{"compound": "bare Ru(0001)", "system": "MoCl5 adsorbed on a full inhibitor layer of aniline (bound by aniline → C6H6N* + ½ H2; 1.9 per nm²), 1.57 nm² cell", "method": "transition-state theory on r²SCAN+rVV10", "remark": "not checked against measurements; the inhibitors move aside, over an unknown barrier; with estimated vibrations", "activation energy for molecular desorption from the Arrhenius equation at 400 °C [eV]": 4.25, "lg(A/s⁻¹) for desorption of the undissociated molecule, T = 400 °C": 18.6, "log10 k_des (k_des in s⁻¹) for desorption of the intact molecule at 250 °C": -22.4, "log10 k_des (k_des in s⁻¹) for desorption of the intact molecule at 400 °C": -13.2, "log10 k_des (k_des in s⁻¹) for desorption of the intact molecule at 550 °C": -7.4}
{"compound": "bare W(110)", "system": "(cyclopentadienyl)trimethoxohafnium adsorbed on a full inhibitor layer of acetylacetone (enol) (bound by Hacac → C5H7O2* + ½ H2; 2.7 per nm²), less one molecule per cell,, 1.48 nm² cell", "method": "transition-state theory on rev-vdW-DF2//r²SCAN+rVV10", "remark": "not checked against measurements; with estimated vibrations", "activation energy for molecular desorption from the Arrhenius equation at 250 °C [eV]": 2.02, "log10 k_des (k_des in s⁻¹) for desorption of the intact molecule at 150 °C": 0.3, "log10 k_des (k_des in s⁻¹) for desorption of the intact molecule at 250 °C": 4.9, "log10 k_des (k_des in s⁻¹) for desorption of the intact molecule at 350 °C": 8.0}
{"compound": "amorphous Si3N4 with 4.3 NH2 and 4.3 NH per nm²", "system": "tricarbonyl(trimethylenemethane)ruthenium adsorbed on a full inhibitor layer of HCOOH (bound by HCOOH + NH2* → CHO2* + NH3; 4.3 per nm²), 1.16 nm² cell", "method": "transition-state theory on HSE06-D3(BJ)//r²SCAN+rVV10", "remark": "not checked against measurements; one patch of a glass that a learned potential made; the slab has a lower form; with estimated vibrations", "activation energy for molecular desorption from the Arrhenius equation at 250 °C [eV]": 0.54, "log10 k_des (k_des in s⁻¹) for desorption of the intact molecule at 150 °C": 11.1, "log10 k_des (k_des in s⁻¹) for desorption of the intact molecule at 250 °C": 12.4}
{"compound": "p(2×2) asymmetric-dimer structure of clean Si0.5Ge0.5(100)", "system": "AsH3 adsorbed, 1.22 nm² periodic slab model", "method": "transition-state theory on HSE06-D3(BJ)//r²SCAN+rVV10", "remark": "not checked against measurements; one random arrangement of the alloy", "activation energy for molecular desorption from the Arrhenius equation at 250 °C [eV]": 1.04, "log10 k_des (k_des in s⁻¹) for desorption of the intact molecule at 150 °C": 3.2, "log10 k_des (k_des in s⁻¹) for desorption of the intact molecule at 250 °C": 5.6, "log10 k_des (k_des in s⁻¹) for desorption of the intact molecule at 350 °C": 7.1, "log10 k_des (k_des in s⁻¹) for desorption of the intact molecule at 450 °C": 8.3}
{"compound": "bare Cu(111) surface", "system": "SiH2I2 adsorbed on a full inhibitor layer of butanethiol (bound by BuSH → C4H9S* + ½ H2; 6.1 per nm²), less one molecule per cell,, 1.48 nm² periodic slab model", "method": "transition-state theory on optB88-vdW//r²SCAN+rVV10", "remark": "not checked against measurements; with estimated vibrations", "activation energy for molecular desorption from the Arrhenius equation at 400 °C [eV]": 0.76, "log10 k_des (k_des in s⁻¹) for desorption of the intact molecule at 250 °C": 9.5, "log10 k_des (k_des in s⁻¹) for desorption of the intact molecule at 400 °C": 11.2, "log10 k_des (k_des in s⁻¹) for desorption of the intact molecule at 550 °C": 12.2}
{"compound": "a-SiO2 with an OH site density of 4.1 sites/nm²", "system": "dicobalt hexacarbonyl tert-butylacetylene adsorbed, 1.45 nm² periodic slab model", "method": "transition-state theory on rev-vdW-DF2//r²SCAN+rVV10", "remark": "not checked against measurements; one patch of a glass that a learned potential made; the slab has a lower form", "activation energy for molecular desorption from the Arrhenius equation at 250 °C [eV]": 0.78, "log10 k_des (k_des in s⁻¹) for desorption of the intact molecule at 150 °C": 10.2, "log10 k_des (k_des in s⁻¹) for desorption of the intact molecule at 250 °C": 12.0}
{"compound": "amorphous Si2N2O surface terminated with 1.7 NH2, 3.4 OH and 3.4 NH groups per nm²", "system": "butanethiol adsorbed, 1.18 nm² periodic slab model", "method": "transition-state theory on HSE06-D3(BJ)//r²SCAN+rVV10", "remark": "not checked against measurements; one patch of a glass that a learned potential made; the slab has a lower form", "activation energy for molecular desorption from the Arrhenius equation at 250 °C [eV]": 0.70, "log10 k_des (k_des in s⁻¹) for desorption of the intact molecule at 150 °C": 8.7, "log10 k_des (k_des in s⁻¹) for desorption of the intact molecule at 250 °C": 10.3, "log10 k_des (k_des in s⁻¹) for desorption of the intact molecule at 350 °C": 11.4, "log10 k_des (k_des in s⁻¹) for desorption of the intact molecule at 450 °C": 12.1}
{"compound": "amorphous HfO2 with 6.7 OH per nm²", "system": "HfCl4 adsorbed on a full inhibitor layer of butylphosphonic acid (bound by BuPO3H2 + OH* → PC4H10O3* + H2O; 3.3 per nm²), less one molecule per cell,, 1.19 nm² cell", "method": "transition-state theory on r²SCAN+rVV10", "remark": "not checked against measurements; one patch of a glass that a learned potential made; with estimated vibrations", "activation energy for molecular desorption from the Arrhenius equation at 250 °C [eV]": 1.82, "lg(A/s⁻¹) for desorption of the undissociated molecule, T = 250 °C": 18.2, "log10 k_des (k_des in s⁻¹) for desorption of the intact molecule at 150 °C": -3.5, "log10 k_des (k_des in s⁻¹) for desorption of the intact molecule at 250 °C": 0.6, "log10 k_des (k_des in s⁻¹) for desorption of the intact molecule at 350 °C": 3.5}
{"compound": "hydroxylated m-ZrO2(-111), bridging OH coverage 4.5 nm⁻²", "system": "Mo(C6H6)2 adsorbed, 1.33 nm² periodic slab model", "method": "transition-state theory on HSE06-D3(BJ)//r²SCAN+rVV10", "remark": "not checked against measurements; a structure isn't fully relaxed", "activation energy for molecular desorption from the Arrhenius equation at 250 °C [eV]": 0.97, "log10 k_des (k_des in s⁻¹) for desorption of the intact molecule at 150 °C": 4.8, "log10 k_des (k_des in s⁻¹) for desorption of the intact molecule at 250 °C": 7.1, "log10 k_des (k_des in s⁻¹) for desorption of the intact molecule at 350 °C": 8.6, "log10 k_des (k_des in s⁻¹) for desorption of the intact molecule at 450 °C": 9.6}
{"compound": "amorphous MoO3 with 4.1 OH per nm² (a model of molybdenum's native oxide)", "system": "MoO2Cl2 adsorbed on a full inhibitor layer of butanethiol (bound by BuSH + OH* → C4H9S* + H2O; 4.1 per nm²), less one molecule per cell,, 1.46 nm² cell", "method": "transition-state theory on r²SCAN+rVV10", "remark": "not checked against measurements; one patch of a glass that a learned potential made; with estimated vibrations", "activation energy for molecular desorption from the Arrhenius equation at 400 °C [eV]": 0.92, "lg(A/s⁻¹) for desorption of the undissociated molecule, T = 400 °C": 17.1, "log10 k_des (k_des in s⁻¹) for desorption of the intact molecule at 250 °C": 8.2, "log10 k_des (k_des in s⁻¹) for desorption of the intact molecule at 400 °C": 10.2, "log10 k_des (k_des in s⁻¹) for desorption of the intact molecule at 550 °C": 11.4}
{"compound": "bare Pt(111) surface", "system": "MoO2Cl2 adsorbed on a full inhibitor layer of aniline (bound by aniline → aniline*; 1.8 per nm²), less one molecule per cell,, 1.67 nm² periodic slab model", "method": "transition-state theory on optB88-vdW//r²SCAN+rVV10", "remark": "not checked against measurements; with estimated vibrations", "activation energy for molecular desorption from the Arrhenius equation at 400 °C [eV]": 1.67, "log10 k_des (k_des in s⁻¹) for desorption of the intact molecule at 250 °C": 1.3, "log10 k_des (k_des in s⁻¹) for desorption of the intact molecule at 400 °C": 4.9, "log10 k_des (k_des in s⁻¹) for desorption of the intact molecule at 550 °C": 7.1}
{"compound": "bare Mo(110)", "system": "MoCl5 adsorbed on a full inhibitor layer of 1-octanethiol (bound by OctSH → C8H17S* + ½ H2; 5.9 per nm²), 1.54 nm² cell", "method": "transition-state theory on optB88-vdW//r²SCAN+rVV10", "remark": "not checked against measurements; the adsorbed precursor is ionized, so this holds only at about one per cell; with estimated vibrations", "activation energy for molecular desorption from the Arrhenius equation at 400 °C [eV]": 1.06, "log10 k_des (k_des in s⁻¹) for desorption of the intact molecule at 250 °C": 6.6, "log10 k_des (k_des in s⁻¹) for desorption of the intact molecule at 400 °C": 8.9, "log10 k_des (k_des in s⁻¹) for desorption of the intact molecule at 550 °C": 10.4}
{"compound": "a-InGaZnO4 with an OH site density of 6.9 sites/nm²", "system": "Mo(CO)6 adsorbed, 1.16 nm² periodic slab model", "method": "transition-state theory on optB88-vdW//r²SCAN+rVV10", "remark": "not checked against measurements; one patch of a glass that a learned potential made; the slab has a lower form", "activation energy for molecular desorption from the Arrhenius equation at 250 °C [eV]": 0.80, "log10 k_des (k_des in s⁻¹) for desorption of the intact molecule at 150 °C": 7.5, "log10 k_des (k_des in s⁻¹) for desorption of the intact molecule at 250 °C": 9.3, "log10 k_des (k_des in s⁻¹) for desorption of the intact molecule at 350 °C": 10.5, "log10 k_des (k_des in s⁻¹) for desorption of the intact molecule at 450 °C": 11.4}
{"compound": "a-TiO2 with an OH site density of 4.1 sites/nm²", "system": "TiCl4 adsorbed, 1.46 nm² periodic slab model", "method": "transition-state theory on rev-vdW-DF2//r²SCAN+rVV10", "remark": "not checked against measurements; one patch of a glass that a learned potential made; the adsorbed molecule has a nearly broken bond", "activation energy for molecular desorption from the Arrhenius equation at 250 °C [eV]": 1.11, "log10 k_des (k_des in s⁻¹) for desorption of the intact molecule at 150 °C": 4.4, "log10 k_des (k_des in s⁻¹) for desorption of the intact molecule at 250 °C": 7.0, "log10 k_des (k_des in s⁻¹) for desorption of the intact molecule at 350 °C": 8.7, "log10 k_des (k_des in s⁻¹) for desorption of the intact molecule at 450 °C": 9.9}
{"compound": "a-Al2O3 with an OH site density of 7.2 sites/nm²", "system": "MoO2Cl2 adsorbed on a full inhibitor layer of phenol (bound by phenol + OH* → C6H5O* + H2O; 3.6 per nm²), less one molecule per cell,, 1.11 nm² periodic slab model", "method": "transition-state theory on HSE06-D3(BJ)//r²SCAN+rVV10", "remark": "not checked against measurements; one patch of a glass that a learned potential made; the slab has a lower form; with estimated vibrations", "activation energy for molecular desorption from the Arrhenius equation at 400 °C [eV]": 1.14, "log10 k_des (k_des in s⁻¹) for desorption of the intact molecule at 250 °C": 7.0, "log10 k_des (k_des in s⁻¹) for desorption of the intact molecule at 400 °C": 9.5, "log10 k_des (k_des in s⁻¹) for desorption of the intact molecule at 550 °C": 11.0}
{"compound": "a-Ta2O5 with an OH site density of 4.7 sites/nm²", "system": "MoO2Cl2 adsorbed on a full inhibitor layer of trimethoxy(propyl)silane (bound by Si(nPr)(OMe)3 + H* → SiC5H13O2* + CH4O; 1.6 per nm²), less one molecule per cell,, 1.27 nm² periodic slab model", "method": "transition-state theory on rev-vdW-DF2//r²SCAN+rVV10", "remark": "not checked against measurements; one patch of a glass that a learned potential made; the slab has a lower form; with estimated vibrations", "activation energy for molecular desorption from the Arrhenius equation at 400 °C [eV]": 0.96, "log10 k_des (k_des in s⁻¹) for desorption of the intact molecule at 250 °C": 8.6, "log10 k_des (k_des in s⁻¹) for desorption of the intact molecule at 400 °C": 10.6, "log10 k_des (k_des in s⁻¹) for desorption of the intact molecule at 550 °C": 11.9}